{"compound": "a-InGaZnO4 model prepared by cooling at 270 K/ps", "system": "In atom (bonded to 5 O; to 6 O without the defect; 2.49 Å from the defect) at an O vacancy holding one H (charge -1; as H on metal; the missing O was bonded to 2 In and 2 Ga; nearest metals Ga at 1.8 Å, Ga at 2.3 Å, In at 2.5 Å, Zn at 3.4 Å and In at 3.5 Å)", "method": "LAK on r²SCAN geometries", "remark": "such values missed their lab check, which had only other elements; a learned potential made the glass; the structure isn't a minimum in HSE06; it may ionize in a larger cell; metals trap two of the electrons, and in HSE06 such forms are almost never as stable as charge +1; includes a lasting rearrangement of the glass; the sign means little, as η is near 1", "¹¹⁵In NQCC (C_Q) [MHz]": 177}